Calculated properties

| formula | functional | remark | result |
|---|---|---|---|
| cubic BaZrO₃(110) on tetragonal LaCuOSe(102) | r2SCAN+rVV10 | - | work of separation 0.96 J/m²; shortest distance across 2.59 Å; interface dipole -0.79 eV |
| amorphous Al₂O₃ with a largely disordered V₃Y metal gate | r²SCAN | a learned potential made the glass; this method failed its lab check | effective work function 3.468 eV |
| amorphous Sm₀.₆Ga₀.₄O₁.₅ in contact with 4H-SiC | r2SCAN with hybrid band edges | a learned potential made the glass; 4f levels left out | hole barrier 2.474 eV |
| vertical phosphorene/In2Se3-tet heterostructure of monolayers | r2SCAN+rVV10 with HSE06 band edges | this method failed a lab check: barrier for holes | hole barrier from the lower sheet into the upper -0.114 eV |
| vertical GaSe/PtSe₂ heterostructure of monolayers | HSE06 with r2SCAN's spin-orbit shift | - | computed lower sheet's gap 1.741 eV; computed upper sheet's gap 2.983 eV |
| cubic spinel ZnAl₂S₄(110) on cubic GeTe(110) | r2SCAN+rVV10 | - | work of separation 0.49 J/m²; shortest distance across 2.37 Å; interface dipole 0.34 eV |
| GaAs(001)/CaGe interface | r2SCAN with HSE06 band edges | this method failed its lab check | electron barrier 0.33 eV; hole barrier 0.89 eV |
| Fd-3m Ca2Ta2O7(100) on P41212 SiO2(001) | r2SCAN+rVV10 with HSE06 band edges | - | valence offset (film less substrate) 3.13 eV; conduction offset (film less substrate) -0.71 eV |
| vertical PdSe₂/TiNBr heterostructure of monolayers | HSE06 with r2SCAN's spin-orbit shift | unreliable, as it has next to no gap | computed lower sheet's gap 1.597 eV; computed upper sheet's gap 2.252 eV |
| cubic CuI(110) with a cubic Fe(110) overlayer | r2SCAN+rVV10 with HSE06 band edges | this method failed a lab check: a barrier's change between two metals on one substrate | electron barrier 1.10 eV; hole barrier 1.46 eV |
| Cu3Au-type NbIr₃(111) on hexagonal WSe₂(0001) | r2SCAN+rVV10 | - | shortest distance across 2.53 Å; interface dipole 1.04 eV |
| rhombohedral HgIn(112̄0) on hexagonal SrCuAs(101̄0) | r2SCAN+rVV10 | - | shortest distance across 2.66 Å; interface dipole 0.49 eV |
| hexagonal MoP(101̄1) on tetragonal ZnGeP₂(110) | r2SCAN+rVV10 | - | shortest distance across 2.38 Å; interface dipole -0.50 eV |
| In0.625Al0.25Ga0.125P/GaAs on In0.0625Al0.9375As(001) | HSE06 + SOC | - | electron barrier from the first layer into the second -0.268 eV; hole barrier from the first layer into the second -0.614 eV; computed first layer's gap 2.086 eV; computed second layer's gap 1.205 eV |
| P63/mmc Cd(0001) on P-3m1 CaZn2P2(0001) | r2SCAN+rVV10 with HSE06 band edges | this method failed a lab check: a barrier's change between two metals on one substrate | electron barrier 1.05 eV; hole barrier 0.44 eV |
| GaSb(110)/Lu interface | r2SCAN with HSE06 band edges | this method failed a lab check: a barrier's change between two contacts on one III–V crystal; this method failed a lab check: a barrier's change between two nitrides or other such compounds on Si or Ge | electron barrier 0.11 eV; hole barrier 0.42 eV |
| W(110)/C-terminated WC(0001) interface | r2SCAN+rVV10 | - | work of separation 8.58 J/m²; work of adhesion (at most twice the metal's surface energy) 7.82 J/m²; contact angle 0 degrees; spacing 1.44 Å |
| film of orthorhombic LaScO₃(100) on half-Heusler YNiSb(110) | r2SCAN+rVV10 with HSE06 band edges | - | valence offset (film less substrate) -3.76 eV; conduction offset (film less substrate) 1.68 eV |
| GaAs–In₀.₆₂₅Al₀.₁₈₇₅Ga₀.₁₈₇₅P heterointerface, strained to Al₀.₇₅Ga₀.₂₅As (001) | HSE06 + SOC | - | electron barrier from the first layer into the second 0.191 eV; hole barrier from the first layer into the second 0.550 eV; computed first layer's gap 1.278 eV; computed second layer's gap 2.020 eV |
| 6H-SiC(0001)/ErSi interface | r²SCAN | - | interface energy 2.02 J/m² |
| cubic TiIr₃(111) on rosiaite-type PbSb₂O₆(112̄0) | r2SCAN+rVV10 | - | shortest distance across 1.93 Å; interface dipole 0.08 eV |
| cubic YIr₂(111) on face-centered cubic Rh(111) | r2SCAN+rVV10 | - | work of separation 4.37 J/m²; shortest distance across 2.44 Å; contact potential -1.37 eV |
| Cr(110)/CaZrO₃(001) interface | r2SCAN+rVV10 | this method failed a lab check: a work of adhesion's change between two substrates | work of separation 2.00 J/m²; work of adhesion (at most twice the metal's surface energy) 2.00 J/m²; contact angle 111 degrees |
| amorphous ZrO₂ with a crystalline AgIr metal gate, with 4.5 O/nm² at the interface | r²SCAN | a learned potential made the glass; this method failed its lab check | effective work function 5.490 eV |
| cubic SrSe(100) on cubic GaP(100) | r2SCAN+rVV10 | - | work of separation 0.58 J/m²; shortest distance across 2.51 Å; interface dipole -1.27 eV |
| Ir3Nb on amorphous Al2O3 | r²SCAN | a learned potential made the glass; this method failed a lab check: effective work function on HfO₂ | effective work function 4.437 eV |
| orthorhombic Ba₂ZnAs₂(010) on tetragonal Ba₃In₂O₆(001) | r2SCAN+rVV10 | - | work of separation 0.64 J/m²; shortest distance across 2.63 Å; interface dipole -0.07 eV |
| P-4m2 AlInAs2(100) [zincblende (110)] on P-4m2 AlGaAs2(112) [zincblende (110)], fit 4 | r2SCAN+rVV10 with HSE06 band edges | not checked against measurements | valence offset (film less substrate) 0.14 eV; conduction offset (film less substrate) -0.21 eV |
| fcc Cu(111) on monoclinic Y₂SiO₅(201̄) | r2SCAN+rVV10 | this method failed a lab check: work of separation | work of separation 0.97 J/m² |
| CaSnO₃–Sr₀.₅Ba₀.₅TiO₃ heterointerface, strained to CaSnO₃ (001) | a dielectric-dependent hybrid + SOC | - | hole barrier from the first layer into the second -1.130 eV; computed first layer's gap 4.986 eV; computed second layer's gap 3.280 eV |
| orthorhombic Zn₂SnO₄(100) [spinel (110)] with a tetragonal WSi₂(101) overlayer | r2SCAN+rVV10 with HSE06 band edges | this method failed a lab check: a barrier's change between two metals on one substrate | electron barrier 1.46 eV; hole barrier 1.36 eV |
| amorphous B₀.₆Hf₀.₄O₁.₄₆N₀.₁₆ in contact with Si | r²SCAN | a learned potential made the glass; this method failed its lab check | insulator density 5.072 g/cm³; insulator's optical permittivity 3.084 |